DFT results

With r²SCAN, we obtain for Zr5Ga4 (P63/mcm) a ⟨V_Bader⟩(Zr) of 16.8 Å³ and a ⟨V_Bader⟩(Ga) of 22.7 Å³.